DD-PBE0 on HSE06 geometries gives the hydrogen interstitial complexed with substitutional gold in diamond cubic elemental silicon (charge 0, spin 1, about Cs symmetry, nucleus: Si with 3 Si at 2.33 to 2.35 Å and 1 Au at 2.48 Å, 2.48 Å from the atom with the most spin, mean of 2 alike) (remark: the ground state is unsure; the isotropic part lacks core polarization) an A$_{iso}$(²⁹Si) of -52.2 MHz and an anisotropic part b of the silicon-29 hyperfine interaction (where A∥ = a + 2b) of -15.3 MHz.
r2SCAN on HSE06 geometries predicts that a nitrogen-site vacancy complexed with an aluminum dopant on a silicon site in beta-trisilicon tetranitride (charge -1, spin 1/2, on the N site with 3 Si at a mean 1.73 Å, about Cs symmetry, nucleus: Si with 3 N at 1.75 to 1.76 Å, 3.02 Å from the atom with the most spin) (remark: the isotropic part lacks core polarization) has an A$_{iso}$(²⁹Si) of -579 MHz and an anisotropic part b of the silicon-29 hyperfine interaction (where A∥ = a + 2b) of -30.8 MHz.
PBEsol on HSE06 geometries predicts that a silicon-site vacancy complexed with an oxygen dopant on a carbon site in 4H-carborundum (4H polytype, charge 0, spin 1, on the hexagonal site of C and the quasi-cubic site of Si, about Cs symmetry, nucleus: Si with 4 C at 1.82 to 1.90 Å, 1.82 Å from the atom with the most spin, mean of 2 alike, the higher in isotropic coupling's size of 2 such) (remark: the isotropic part lacks core polarization) has an A$_{iso}$(²⁹Si) of 10.8 MHz and an anisotropic part b of the silicon-29 hyperfine interaction (where A∥ = a + 2b) of 0.04 MHz.
DD-PBE0 on HSE06 geometries predicts that the fluorine interstitial complexed with an aluminum dopant on a silicon site in α-quartz silicon(IV) oxide (P3$_{2}$21) (charge +1, spin 1/2, about C1 symmetry, nucleus: Si with 4 O at 1.60 to 1.62 Å, 3.63 Å from the atom with the most spin) (remark: a lower, rearranged state exists; HSE06, which gave the structure, may spread the hole too far; the isotropic part lacks core polarization) has an A$_{iso}$(²⁹Si) of 9.05 MHz and an anisotropic part b of the silicon-29 hyperfine interaction (where A∥ = a + 2b) of -0.38 MHz.